First-principles data

1. VTe (Cmcm), (001) plane strained biaxially by +1%: GGA-PBEsol maximum site-projected spin moment 1.808 Bohr magnetons, energy relative to the unstrained structure 1.179 meV/atom, average of the two in-plane principal stresses (tension taken as positive) 0.965 GPa
2. CoNi3Al2 (Pmmm), spins 120° spiral: GGA-PBEsol maximum site-projected spin moment 1.499 Bohr magnetons, ΔE with respect to the parallel-spin start -5.753 meV per Co atom
3. Mg2CrTaN4 (P2/m), uniaxial strain ∥ [100]: +1.5%, transverse dimensions constant: HSE maximum site-projected spin moment 2.809 Bohr magnetons, energy relative to the unstrained structure 3.057 meV/atom, uniaxial stress (+ tensile, − compressive) 6.752 GPa
4. K2ReF6 (P-3m1): HSE maximum site-projected spin moment 1.520 Bohr magnetons
5. K2MnF5 (P4/mmm): HSE (remark: not the ground state) maximum site-projected spin moment 3.764 Bohr magnetons
6. FeIn2SnO6 (R-3), ↑↓↑↓ spin stacking of (10-11) planes: r²SCAN maximum site-projected spin moment 3.599 Bohr magnetons
7. Co2PdSiO4 (Fmm2), -3% biaxial strain in the (001) plane: HSE maximum site-projected spin moment 2.616 Bohr magnetons
8. PbPr2Sc2O7 (I4/mmm): HSE maximum site-projected spin moment 1.901 Bohr magnetons
9. AgHoO2 (R-3m), using the NaHoO2 cell parameters: HSE maximum site-projected spin moment 3.949 Bohr magnetons
10. Mn2Cu3CoO6 (C2/m): r²SCAN maximum site-projected spin moment 3.820 Bohr magnetons
11. BaLuCuCoO5 (P4mm): sX-LDA maximum site-projected spin moment 3.314 Bohr magnetons
12. Ca2IrBiO6 (P-1), using the Sr2IrBiO6 cell parameters: HSE maximum site-projected spin moment 1.052 Bohr magnetons
13. MnGe2O5 (P-1), using the HgGe2O5 cell parameters: SCAN maximum site-projected spin moment 4.567 Bohr magnetons
14. CuSnO2 (C2/m), (010) plane strained biaxially by -4.5%: HSE06+D3(BJ) maximum site-projected spin moment 0.701 Bohr magnetons
15. RbCrS2O8 (P-3): Hartree-Fock maximum site-projected spin moment 2.924 Bohr magnetons
16. Li3UO4 (Pmmm): HSE maximum site-projected spin moment 0.843 Bohr magnetons
17. AgTlMnTe2 (F222), P = 2 GPa: GGA-PBEsol maximum site-projected spin moment 3.841 Bohr magnetons
18. BeMnTe2 (I-42d): HSE (remark: not the ground state) maximum site-projected spin moment 4.517 Bohr magnetons
19. K2BaIrO4 (I-4m2), (001) plane strained biaxially by -1%: AK13 maximum site-projected spin moment 1.745 Bohr magnetons
20. Cd2FeHgTe4 (Pmm2), under uniaxial strain of +1.5% in the [010] direction: BEEF-vdW maximum site-projected spin moment 3.215 Bohr magnetons
21. BaVCl6 (R-3), spiral magnetic structure, 120° turn angle: HSE maximum site-projected spin moment 1.028 Bohr magnetons
22. TlNiAlF6 (P312), +1.2% biaxial strain in the (0001) plane: RS-DDH maximum site-projected spin moment 1.820 Bohr magnetons
23. Zr2V2S7Se (Cm), using the Zr2Sn2S7Se cell parameters: HSE maximum site-projected spin moment 1.356 Bohr magnetons
24. CuMnGaS3 (P1), moments alternating up-down-up-down: WC maximum site-projected spin moment 4.263 Bohr magnetons, relative total energy (ferromagnetic start = 0) -16.97 meV per Mn atom